Simulation summary

With DFT-PBEsol, we obtain for the (110) cubic intermetallic TaNbMoCr surface in F-43m (6.6 Å thick layer) an E_vac − E_F of 4.75 eV.
Calculations on the (001) monoclinic intermetallic V2W5 surface in C2/m (20.6 Å thick layer) with DFT-r2SCAN yield an E_vac − E_F of 3.91 eV.
With DFT-HSE06, we obtain for a free-standing 2D crystal of orthorhombic TaCoTe5 (tantalum cobalt telluride) in Cmcm (1 monolayer) (remark: doubtful) an E_vac − E_F of 5.18 eV.
Calculations on the (110) surface of Ba2Ca3Ag2 in C2/m (8.4 Å film) with DFT-r2SCAN yield an E_vac − E_F of 2.52 eV.
With HSE12s, we obtain for a (100)-cut slab of K2PdS2 (potassium palladium sulfide) (approx. thickness 9 Å, Rb instead of the outermost K) (remark: doubtful: this k-mesh is coarse for a metal) an E_vac − E_F of 2.23 eV.
Calculations on a (11-20) slab of rhombohedral Ti2FeCoSb2 (titanium iron cobalt antimonide) in R3m (8.2 Å thick layer) with DFT-PBEsol yield an E_vac − E_F of 4.25 eV.
With DFT-r2SCAN, we obtain for a (11-20) slab of hexagonal TaFeGe (tantalum iron germanide) in P63mc (4.1 Å thick layer) an E_vac − E_F of 4.23 eV.
With DFT-r2SCAN, we obtain for the (100) tetragonal intermetallic W2Co surface in I4/mcm (11.8 Å thick layer) an E_vac − E_F of 4.38 eV.
Calculations on the (101) surface of W2Mo5 in I4/mmm (9.3 Å film) with DFT-PBEsol yield an E_vac − E_F of 4.02 eV.
Calculations on the (11-20) rhombohedral intermetallic CoCuAl5 surface in R3m (4.2 Å thick layer) with optPBE-vdW yield an E_vac − E_F of 4.43 eV.
Calculations on a free-standing 2D crystal of monoclinic HfZrTaS6 (hafnium zirconium tantalum sulfide) in Cm (2L) with rev-vdW-DF2 (remark: doubtful) yield an E_vac − E_F of 5.48 eV.
With DFT-HSE06, we obtain for bismuth on the tellurium site (site 1 of 3) in a sheet of V2Te3 (vanadium telluride) (5.56% Bi doping) (remark: doubtful) an E_vac − E_F of 4.69 eV.
Calculations on the (001) orthorhombic intermetallic Mn6Co5Pt surface in Immm (18.2 Å thick layer) with HISS (remark: doubtful: the cells may be in different spin or electronic states, so their differences needn't come from the stated change) yield an E_vac − E_F of 4.11 eV.
Calculations on a free-standing 2D crystal of hexagonal AsSeCl in P63mc (3L) with DFT (LDA) (remark: doubtful) yield an E_vac − E_F of 6.75 eV.
Calculations on the (001) surface of NiCu2Sn4 in C2/m (5.1 Å film) with DFT-r2SCAN (remark: doubtful) yield an E_vac − E_F of 4.38 eV.
Calculations on a (001)-cut slab of Ti5O2 (titanium oxide) (approx. thickness 8 Å, Hf instead of the outermost Ti) with DFT-r2SCAN yield an E_vac − E_F of 3.01 eV.
With DFT-r2SCAN, we obtain for the (11-20) rhombohedral intermetallic PtPd2Ni4 surface in R3m (4.0 Å thick layer) an E_vac − E_F of 4.56 eV.
With DFT-PBEsol, we obtain for the (10-11) trigonal intermetallic V2Ru surface in P-3m1 (10.7 Å thick layer) an E_vac − E_F of 4.03 eV.
With vdW-DF2, we obtain for the (010) orthorhombic intermetallic VIr5 surface in Cmmm (11.4 Å thick layer) an E_vac − E_F of 4.62 eV.
Calculations on the (010) orthorhombic Ba3Al2GeSi surface in Imm2 (12.5 Å thick layer) with DFT-HSE06 yield an E_vac − E_F of 3.09 eV.
Calculations on the (100) orthorhombic intermetallic La5IrGa2 surface in Pbam (11.9 Å thick layer) with DFT-HSE06 yield an E_vac − E_F of 2.46 eV.
Calculations on the (101) surface of Hf5RhSb2 in I4/mcm (4.9 Å film) with DFT-PBEsol yield an E_vac − E_F of 4.15 eV.
Calculations on a (001)-cut slab of La4GeSb (with a thickness of about 9 Å, orientation given in the ordered crystal's own axes) with vdW-DF3-opt2 yield an E_vac − E_F of 3.74 eV.
With DFT-HSE06, we obtain for the (10-10) hexagonal intermetallic Sc3Pt2Ag3 surface in P-62m (12.5 Å thick layer) an E_vac − E_F of 3.57 eV.